DFT results

Task: estimate the r²SCAN result for an ε-tantalum nitride(10-10) slab in P-62m, hexagonal (15.1 Å thin film).
Answer: density of states within about 0.2 eV of the Fermi energy 0.304 states/eV per atom

Task: estimate the PBE result for MoP2 in C2/m.
Answer: density of states within about 0.2 eV of the Fermi energy 0.227 states/eV per atom

Task: estimate the PBE result for a Ti<sub>2</sub>NbN<sub>3</sub>(010) slab in Immm, orthorhombic (6.5 Å thin film).
Answer: density of states within about 0.2 eV of the Fermi energy 0.428 states/eV per atom

Task: estimate the PBE result for an ordered Sn<sub>0.5</sub>Ge<sub>0.5</sub>(11-20) slab in P6<sub>3</sub>/mmc, hexagonal (9.7 Å thin film).
Answer: density of states within about 0.2 eV of the Fermi energy 0.518 states/eV per atom